DFT results

Q: What does r2SCAN give for BaTaO₃ (No. 221)?
A: The density of states within about 0.2 eV of the Fermi energy is 0.236 states/eV per atom, the Drude plasma energy ħω_p averaged over directions is 4.876 eV and the (ρλ)_avg over directions is 15.11 10⁻¹⁶ Ω m².

Q: What does HSE06 give for WC-type niobium mononitride (at 5 GPa)?
A: The density of states within about 0.2 eV of the Fermi energy is 0.026 states/eV per atom.

Task: estimate the SCAN result for Sn2Si2CGe3 (Amm2).
Answer: density of states within about 0.2 eV of the Fermi energy 0.114 states/eV per atom

Task: estimate the LAK result for FeCuP (No. 129).
Answer: density of states within about 0.2 eV of the Fermi energy 0.423 states/eV per atom